Simulation summary

orthorhombic ordered W0.5Mo0.5C (100) surface (Imm2, #44), 5.8 Å film / DFT-r2SCAN / work function Φ 4.5 eV
tetragonal VRh4Pt4 (110) surface (I4/mmm, #139), 5.8 Å film / DFT-r2SCAN / work function Φ 5.2 eV
rutile-type PdF2 (P42/mnm), (001) surface, 6.9 Å film / DFT-PBEsol / work function Φ 5.5 eV
Rh2Pt7 (P-31m), (10-10) surface, 8.2 Å film / DFT-PBEsol / work function Φ 5.2 eV
Nb2CSSe, neutral vacancy on the Nb sublattice (6-fold site) in a sheet, 35-atom cell / DFT-r2SCAN (remark: doubtful) / work function Φ 5.4 eV
tetragonal LaRhPF (100) surface (P4/nmm, #129), 7.8 Å film / DFT-HSE06 / work function Φ 3.4 eV
monoclinic CuP4 (010) surface (P21/c, #14), 4.8 Å film / DFT-r2SCAN / work function Φ 5.0 eV
hexagonal IrZnIn2 (0001) surface (P63/mmc, #194), 8.6 Å film / optB88-vdW / work function Φ 3.9 eV
CrP2 (C2/m), (100) surface, 14.1 Å film / DFT-r2SCAN / work function Φ 4.7 eV
tetragonal Cr2Rh3Zn (101) surface (P4/mmm, #123), 11.3 Å film / optB86b-vdW (remark: doubtful) / work function Φ 4.6 eV
Ta10W (C2/m), (001) surface, 18.5 Å film / DFT (LDA) / work function Φ 3.7 eV
tetragonal Ir4Rh (110) surface (I4/m, #87), 8.5 Å film / DFT-r2SCAN / work function Φ 5.2 eV
hexagonal La6RhSn2 (10-10) surface (P-62m, #189), 14.7 Å film / SOGGA / work function Φ 2.5 eV
trigonal Sr2NiCu3Si2 (11-20) surface (P3m1, #156), 10.2 Å film / r²SCAN+rVV10 / work function Φ 3.4 eV
trigonal Ca2Pd4InSn (10-10) surface (P-3m1, #164), 7.9 Å film / DFT-PBEsol / work function Φ 3.6 eV
rhombohedral Ta4Mo (0001) surface (R-3m, #166), 14.1 Å film / WC / work function Φ 3.7 eV
Y3Co2, (0001)-oriented film, about 12 Å thick / HSEsol / work function Φ 2.6 eV
CaIrP, (100)-oriented film, about 8 Å thick (on the ordered crystal's own axes), with Sr for the outermost Ca / HISS / work function Φ 3.3 eV
monoclinic Nb2Se (100) surface (C2/m, #12), 13.9 Å film / r²SCAN+SOC / work function Φ 3.9 eV
trigonal RhNi3Se8 (P-3m1, #164), nanosheet, 2 layers / DFT (LDA) / work function Φ 5.5 eV
AlSnS2 (R-3m), (11-20) surface, 5.2 Å film / HISS / work function Φ 5.4 eV
Sr2Ag (C2/m), (001) surface, 15.0 Å film / rev-vdW-DF2 / work function Φ 2.4 eV
trigonal Zr3Ta2AlC2 (11-20) surface (P3m1, #156), 4.7 Å film / MGGAC / work function Φ 3.5 eV
tetragonal TaRu3Ge2 (101) surface (P4/mmm, #123), 11.4 Å film / OFR2 / work function Φ 4.5 eV
NbWSSe3 (Pmn21), sheet, 3 layers / DFT (LDA) (remark: doubtful) / work function Φ 5.8 eV
trigonal YAlSi2 (10-11) surface (P-3m1, #164), 10.1 Å film / vdW-DF2 / work function Φ 4.1 eV
rhombohedral ordered YGa1.5Al1.5 (10-11) surface (R-3m, #166), 10.4 Å film / optB86b-vdW / work function Φ 3.7 eV
tetragonal La5YAg4 (110) surface (P4/mmm, #123), 10.6 Å film / MS0 / work function Φ 2.8 eV
Ir5Co4 (I4/mmm), (110) surface, 11.0 Å film / DFT-HSE06 (remark: not the ground state) / work function Φ 4.6 eV
hexagonal Sr6ZnBi2 (10-10) surface (P-62m, #189), 7.6 Å film / DFT (LDA) / work function Φ 1.7 eV
monoclinic Ca2W2N5 (001) surface (C2/m, #12), 17.1 Å film / DFT-PBEsol / work function Φ 3.0 eV
LaIrIn2 (Cmcm), (001) surface, 4.1 Å film / rev-vdW-DF2 / work function Φ 3.9 eV